Simulation summary

Q: What does HSE06+D3(BJ)//r2SCAN+rVV10 give for Mn_6 cluster on monolayer MoSe$_2$ (no reaction with the surface) (remark: the same calculation in r2SCAN+rVV10 missed its lab check; the program warned about an electronic state; its magnetic state differs between methods; the flat form isn't level)?
A: The energy of the heaped or upright form less the flat-lying form is -0.30 eV.